Calculated properties

Task: estimate the r2SCAN+D4 result for Kr (Im-3m).
Answer: total energy with respect to the face-centered cubic phase 5.77 meV/atom

Task: estimate the PET-OMat-S (machine-learned potential) result for AlTeS (P2_1/c) (strained +1.5% in shear between [010] and [001]).
Answer: strain energy 1.157 meV/atom and shear stress σs 1.011 GPa